First-principles data

When a free-standing (-101) film of 8 cation layers cut from monoclinic (P21/c) ZrO2 (with 3 HCl taken up on each face per 35 Å² cell) is calculated with r²SCAN+rVV10 (remark: not checked against measurements), the surface stress f along the 5.23 Å cell axis (f > 0 for tension) is 0.59 N/m, the diagonal component of the surface stress tensor perpendicular to the 5.23 Å lattice vector (tension taken as positive) is -3.27 N/m and the magnitude of the surface shear stress along the 5.23 Å cell edge is 0.02 N/m.